{"formula": "Ni5SbTe2", "sg": "I4/mmm", "xc": "r²SCAN+rVV10", "length of lattice vector a [angstrom]": 3.773, "c-axis lattice parameter [angstrom]": 18.99, "mass density [g/cm^3]": 8.235, "average nearest-neighbour interatomic distance [angstrom]": 2.505, "minimum distance from Sb to its nearest neighbors [angstrom]": 2.567, "largest Sb–ligand distance in the first coordination shell [angstrom]": 2.668}
{"formula": "GeS2", "sg": "P63mc", "case": "on the lattice of TiS2", "xc": "rVV10", "calculated minimum vertical band gap [eV]": 0.670}